First-principles data

| crystal | case | theory | remark | quadrupole coupling C_Q of ⁷¹Ga [MHz] |
|---|---|---|---|---|
| InGaZnO4 (amorphous, low density, 5.24 g/cm³) | Ga atom (bonded to 4 O; 2.70 Å from the defect) at interstitial H (charge +1; as a hydroxyl; nearest metals In at 2.6 Å, Zn at 2.6 Å, Ga at 2.7 Å, In at 2.8 Å and Zn at 2.8 Å) | HSE06 on r²SCAN geometries | such values missed their lab check; a learned potential made the glass; the sign means little, as η is near 1 | 16.4 |